| formula | symmetry | system | functional | remark | surface energy [J/m2] | observed |
|---|---|---|---|---|---|---|
| (110)-oriented cubic MnZn surface | Pm3̄m | film thickness 8.3 Å | DFT (LDA) | doubtful: it includes the strain energy of another functional's geometry | 2.16 | - |
| (0001)-oriented hexagonal FeRu₃ surface | P6₃/mmc | film thickness 10.4 Å | RPBE | doubtful: it includes the strain energy of another functional's geometry | 2.53 | - |
| (101)-oriented tetragonal Ir₂ZnB₂ surface | I4/mmm | film thickness 5.8 Å | MACE-MPA-0 (machine-learned potential) | - | 1.82 | - |
| MgTe | Fm-3m | (001) surface, 17.9 Å film | DFT (LDA) | doubtful: it includes the strain energy of another functional's geometry | 0.42 | - |
| (112̄0)-oriented rhombohedral ScAlO₃ surface | R3c | film thickness 7.6 Å | DFT-PBE | doubtful: it includes the strain energy of another functional's geometry | 1.48 | - |
| (110)-oriented orthorhombic InAlAsSb surface | P222₁ | film thickness 4.4 Å | DFT-PBE | - | 0.35 | - |
| (010)-oriented orthorhombic ordered NiGe₀.₅Si₀.₅ surface | Pmc2₁ | film thickness 5.6 Å | DFT-PBEsol | - | 2.21 | - |
| Mn2CoAu | P4/mmm | (110) surface, 8.4 Å film | DFT-PBE | not the ground state; doubtful: it includes the strain energy of another functional's geometry | 1.54 | - |
| NaSnN | P63mc | (11-20) surface, 10.0 Å film | DFT (LDA) | doubtful: it includes the strain energy of another functional's geometry | 0.93 | - |
| (100)-oriented orthorhombic Ag₂PdO₂ surface | Immm | film thickness 9.2 Å | MACE-MPA-0 (machine-learned potential) | - | 1.08 | - |
| (100)-oriented ferroelectric orthorhombic ZrO₂ surface | - | film thickness 10.5 Å | MACE-MPA-0 (machine-learned potential) | - | 0.96 | ZrO2 (monoclinic, P21/c): mean surface energy 1.9 J/m² (surface enthalpy, derived from experimental data) |
| (0001)-oriented hcp Ge surface | - | film thickness 10.0 Å | DFT-PBEsol | - | 0.49 | Ge (Fd-3m): surface energy 1.06 J/m² ({111} implied) |
| (101̄1)-oriented rhombohedral AgAl₄ surface | R3̄m | film thickness 7.5 Å | DFT-PBEsol | - | 1.02 | - |
| (100)-oriented tetragonal HfNi₂Si₂ surface | I4/mmm | film thickness 7.4 Å | DFT-r2SCAN | doubtful: it includes the strain energy of another functional's geometry | 2.42 | - |
| (0001)-oriented hcp Ru surface | P6₃/mmc | film thickness 8.5 Å | DFT-PBE | doubtful: it includes the strain energy of another functional's geometry | 2.66 | - |
| (100)-oriented monoclinic TiW₄ surface | C2/m | film thickness 12.9 Å | PET-OMat-S (machine-learned potential) | - | 3.35 | - |